| compound | symmetry | system | method | calculated band gap [eV] |
|---|---|---|---|---|
| SnSrSSe | P4/mmm, tetragonal | - | hybrid DFT (HSE06) | 0.41 |
| BiKTe<sub>2</sub> | R3m, rhombohedral | - | RS-DDH+SOC | 0.83 |
| ordered Sn<sub>0.1</sub>Ge<sub>0.3</sub>Si<sub>0.6</sub> | I-4m2, tetragonal | -3% [110] uniaxial strain | PBE0 | 1.16 |
| TlLi<sub>2</sub>NO<sub>4</sub> | I-42m, tetragonal | - | DFT (r2SCAN) | 3.55 |
| Ca2Rh3Zn | R-3m | - | rev-vdW-DF2 | 0.00 |
| YCuIn | C2/m | - | DFT (r2SCAN) | 0.00 |
| InGa3N3As | P3m1 | - | rSCAN | 0.00 |
| ordered Ba<sub>0.875</sub>Sr<sub>0.125</sub>O | P-6m2, hexagonal | - | DD-PBE0 | 4.32 |
| BaMgZn2 | Amm2 | - | hybrid DFT (HSE06) | 0.00 |
| MoTiSi<sub>4</sub> | C2/m, monoclinic | - | hybrid DFT (HSE06) | 0.00 |
| Ti2MnIr2CuGa2 | P-4m2 | - | hybrid DFT (HSE06) | 0.00 |
| TaNb<sub>2</sub>HfN<sub>4</sub> | P3m1, trigonal | keeping the HfNb<sub>2</sub>VN<sub>4</sub> lattice | r2SCAN+SOC | 0.00 |